DFT results

WC run on Al₃RhNb₂ (P6₃/mmc), neutral niobium vacancy (V_{Nb}), 36-site supercell finished: density of electronic states g(E) within roughly 0.4 eV on either side of the Fermi level = 0.613 states/eV per atom